First-principles data

| Compound | Case | Theory | Remark | Result |
|---|---|---|---|---|
| complex of one oxygen vacancy and 2 hydrogen atoms near the interface of Al2O3 on GaN(0001) | depth 1.1 Å in a-Al2O3 from interface 1 with the Ga face (0001) of GaN | DFT-HSE06 | one site in one model; a metastable level; the passivant doesn't stay bonded at the defect; includes a wider rearrangement of the stack; this method missed its lab check | defect transition level (+4/+3) above EV of GaN 1.83 eV |
| S-substituted N dangling bond with two Si back-bonds near the Si3N4/polar GaN interfaces | depth 2.5 Å in a-Si3N4 from interface 2 with the N face (000-1) of GaN | TASK | one site in one model; the glass itself may hold the carrier; the same calculation in HSE06 missed its lab check | defect transition level (+2/0) above EV of GaN 0.87 eV |